Calculated properties

Cs4PdNiSb4 (C2/m) by DFT-PBEsol → lattice constant a 14.81 Å, b-axis length 7.555 Å, cell length c 6.606 Å, density 5.319 g/cm^3, mean nearest-neighbour distance 2.952 Å, conventional-cell β 91.22 deg
ZrSnS2Se2 (P3m1), substitutional Bi on the Sn site (BiSn), 1 in 4 by PBE+D3(BJ) → lattice constant a 3.725 Å, cell length c 11.91 Å, average distance from the impurity site to the 6 nearest atoms 2.732 Å, relative change in volume per atom 1.281 %
Mn3CuC (R-3m) by AM05 → magnetic moment 1.29 μB/atom
(11-20)-oriented Al2NP surface (R3m), 8.6 Å film by DFT-PBEsol → EA 4.37 eV
LaLuY2N3F3 (Pm) by HSE06@PBE → computed band gap Eg 2.69 eV
TaW2N3 (R32), substitutional Bi on the Ta site (BiTa), under +2% of biaxial strain in the (0001) plane, 1 in 4 by DFT-PBEsol → lattice constant a 5.082 Å, cell length c 8.750 Å, average distance from the impurity site to the 6 nearest atoms 2.422 Å, relative change in volume per atom 3.060 %
WMoSeTe3 (P3m1), neutral Mo-on-Se antisite, 24-atom cell, from the pure elements by DFT (LDA) (remark: doubtful: it includes the strain energy of another functional's geometry) → E_f 5.04 eV
chalcopyrite AgGaS2, substitutional Na on the Ag site (NaAg), 1 in 8 by PBE+D3(BJ) (remark: doubtful: it includes the strain energy of another functional's geometry) → ΔE_sub -1.78 eV
(001)-oriented pyrite-type RuTe2 surface, 9.7 Å film by DFT-PBE → computed minimum direct band gap 0.479 eV
D019 Mg3Sn, neutral antisite Sn on the Mg sublattice (SnMg), 24-atom cell, Sn-rich by DFT (LDA) (remark: doubtful: it includes the strain energy of another functional's geometry) → E_f -0.23 eV
PbSiC2 (P3m1), (11-20) surface, 8.5 Å film by PBE+D3(BJ) → work function φ 4.78 eV
MgZnTe2 (P3m1), (11-20) surface, 4.4 Å film by HSE06@PBE → ionization potential 6.35 eV
Al2CoCu (P4/mmm), (110) surface, 8.0 Å film by DFT (LDA) → average DOS within approximately ±0.2 eV of the Fermi level 0.550 states/eV per atom
GaAl5P4Sb2 (P1), neutral P vacancy defect (VP) (site 2 of 4), 24-atom cell by DFT-r2SCAN → total magnetization of the cell 0.977 Bohr magnetons, maximum spin magnetic moment on a single atom 0.085 Bohr magnetons
(11-20)-oriented WP surface (P-6m2), 11.2 Å film by DFT (LDA) (remark: doubtful: it includes the strain energy of another functional's geometry) → surface energy per unit area 2.77 J/m²
TiGeSi2N4O2 (P1) by DFT-PBEsol → highest Γ-point phonon frequency of the simulation cell 1024 cm-1